DFT results

According to HSE06//r²SCAN+rVV10, the reaction O(surface) + 2 HBr(g) → 2 Br(surface) + H2O(g) on originally bare (0001) face of alpha-Al2O3 with 0.7 oxygen atoms removed per square nanometer and 2 Br put in place of each (1.37 nm² cell) (remark: not checked against measurements) has a mean ΔE_rxn from zero up to this coverage of -1.65 eV.
At the r²SCAN-D4//ωB97X-D3(BJ) level, the gas-phase ligand exchange WOCl4 + SiH2Cl2 → WH(O)Cl3 + SiHCl3 (remark: not checked against measurements) shows an enthalpy change of the reaction at 298 K of -9.1 kJ mol⁻¹.
At the CCSD(T)//ωB97X-D3(BJ) level, the gas-phase dissociative ionization e⁻ + CNMe → CH2NC⁺ + H + 2 e⁻ (parent molecule: methyl isocyanide) shows an E_th (thermochemical, 0 K) of 13.44 eV.
According to DFT (PBEsol), Cu at the coincidence interface of Al(111) with Al2-terminated α-Al2O3(0001) (one solute atom per 0.83 nm², matched at 3:1 surface cells, rotated by 30°, Al2O3 strained by 2.8% and 2.8%) (remark: the same calculation in r2SCAN missed its lab check; an idealized interface, with no sites tried inside the Al2O3; the interface's composition is only metastable; the fracture surfaces are metastable; the conductor would break within itself first) has a Rice-Wang embrittlement energy per solute atom, signed negative for embrittlers and positive for cohesion enhancers, solute ending up on the Al2O3 fracture surface of 0.52 eV.
At the r²SCAN+rVV10 level, the polar Pca2₁ phase of ZrO2 with 12.5 cat.% Ti (stress-free, one quasi-random Zr28Ti4O64 cell) shows an effective number of nearest neighbors of Ti of 5.8, an average bond length l_av of Ti of 2.004 Å, an effective number of nearest neighbors of Zr of 6.7, an average bond length l_av of Zr of 2.139 Å, an effective number of nearest neighbors of O of 3.3 and an average bond length l_av of O of 2.118 Å.
According to B2GP-PLYP-D3(BJ)//ωB97X-D3(BJ), gas-phase negative ion formation via e⁻ + NH2I → NH2 + I⁻ (remark: not checked against measurements) has an E_th (thermochemical, 0 K) of -1.18 eV.
At the r²SCAN molecular dynamics level, one impact of a neutral 25 eV He atom on bare W(100) (incident along the normal, on a line that passes 0.46 Å from W at the top and 1.80 Å from W 1.5 Å below the top, slab at 0 K) (remark: not checked against measurements; one trajectory, not a mean) shows a number of target bonds broken and not re-formed of 0.00.
According to transition-state theory on rev-vdW-DF2//r²SCAN+rVV10, the reaction RuO4 → RuO3* + O* at a full inhibitor layer of pivalic acid (bound by tBuCOOH → C5H9O2* + ½ H2; 3.9 per nm²) on clean TiN (100) facet (1.78 nm² cell, gas at 10 Pa) (remark: not checked against measurements; each molecule is taken to wait as the bound ion; from a constrained structure, not a true saddle; its electronic state is in doubt; the adsorbed precursor is ionized, so this holds only at about one per cell; the reference layer relaxed to a lower form; the top may be a constrained point on the way into the layer; with estimated vibrations) has an Arrhenius activation energy referenced to the adsorbed state at 250 °C of 1.63 eV and a log10[k(250 °C)/s⁻¹] for the adsorbed precursor state reacting of -3.7.